{"formula": "indium (In)", "sg": "No. 213", "case": "(001) slab, 8.1 Å thick", "xc": "r²SCAN+rVV10", "WF [eV]": 4.0, "expt.": "In (tetragonal, I4/mmm): work function = 4.12 eV"}
{"formula": "Rh5NiIn6", "sg": "No. 10", "case": "(001) slab, 20.5 Å thick", "xc": "r²SCAN", "WF [eV]": 4.6}
{"formula": "SrMg2Ir2", "sg": "No. 139", "case": "(100) slab, 10.9 Å thick", "xc": "N12", "WF [eV]": 3.5}
{"formula": "Nb3Au2", "case": "slab cut parallel to the (110) plane, ca. 10 Å thick, outermost niobium exchanged for tantalum", "xc": "PBEsol", "WF [eV]": 4.9}
{"formula": "TiNbWAl", "sg": "No. 99", "case": "(110) slab, 9.2 Å thick", "xc": "TM", "WF [eV]": 4.7}
{"formula": "CaPt2AlSi", "sg": "P4/nmm", "case": "(100) surface, 4.1 Å film", "xc": "PBEsol", "remark": "doubtful", "WF [eV]": 3.5}
{"formula": "RhPt", "case": "slab cut parallel to the (10-11) plane, approx. thickness: 9 Å, orientation: {533} (parent cubic basis), substitution: Ag for outermost Pt", "xc": "LDA", "WF [eV]": 5.2}
{"formula": "MnAsS4", "case": "Ge(As) in a sheet, site fraction 1/6", "xc": "BEEF-vdW", "WF [eV]": 5.9}
{"formula": "SrNi4Sn2", "case": "(101) film, about 8 Å thick, with Pt for the outermost Ni", "xc": "r²SCAN", "WF [eV]": 3.8}
{"formula": "Zr5Mo", "sg": "No. 123", "case": "(101) slab, 9.5 Å thick", "xc": "PBEsol", "WF [eV]": 3.4}
{"formula": "TiNi3Zn2", "sg": "No. 123", "case": "(110) slab, 7.7 Å thick", "xc": "PBEsol", "WF [eV]": 4.4}
{"formula": "Ca2Mg5Y", "sg": "No. 139", "case": "(100) slab, 13.3 Å thick", "xc": "r²SCAN+D3(BJ)-ATM", "WF [eV]": 3.3}
{"formula": "ordered Ba0.5Ca0.5", "sg": "No. 129", "case": "(100) slab, 14.0 Å thick", "xc": "LDA", "WF [eV]": 2.7}
{"formula": "Fe4ZnGa", "sg": "No. 12", "case": "(110) slab, 3.5 Å thick", "xc": "HSE06", "WF [eV]": 3.5}
{"formula": "Ti2NbCN2", "sg": "No. 107", "case": "(110) slab, 8.6 Å thick", "xc": "r²SCAN+SOC", "WF [eV]": 3.0}
{"formula": "ScZrGe", "sg": "No. 129", "case": "(001) slab, 22.5 Å thick", "xc": "r²SCAN", "WF [eV]": 3.1}
{"formula": "Ru2Si", "sg": "No. 12", "case": "(100) slab, 9.7 Å thick", "xc": "MGGAC", "WF [eV]": 4.1}
{"formula": "CaAl4", "sg": "No. 139", "case": "(100) slab, 6.4 Å thick", "xc": "HSE06", "WF [eV]": 4.2}
{"formula": "Bi2In2Sb2Te9", "case": "Cd(Bi) in a sheet, site fraction 1/4", "xc": "vdW-DF-cx", "remark": "doubtful", "WF [eV]": 5.1}
{"formula": "Hf2VTe6", "sg": "C2/m", "case": "sheet, 2 layers", "xc": "r²SCAN", "WF [eV]": 5.3}
{"formula": "ordered Mg0.75Zn0.25Au", "sg": "No. 123", "case": "(110) slab, 4.6 Å thick", "xc": "PBEsol", "WF [eV]": 4.1}
{"formula": "ZrTi2Nb6", "sg": "C2/m", "case": "(100) surface, 9.6 Å film", "xc": "HSE12s+SOC", "WF [eV]": 3.5}
{"formula": "Nb4CuGaC2", "sg": "No. 187", "case": "(11-20) slab, 6.2 Å thick", "xc": "PBEsol", "WF [eV]": 3.5}
{"formula": "ZrGe3", "case": "slab cut parallel to the (001) plane, ca. 10 Å thick, outermost zirconium exchanged for scandium", "xc": "HSE06", "remark": "doubtful: this k-mesh is coarse for a metal", "WF [eV]": 4.4}